Simulation summary

1. skutterudite iridium triantimonide, -2.4% biaxial strain in the (111) plane, other dimensions held: HSE06 hybrid DFT computed VBM–CBM gap 0.9 eV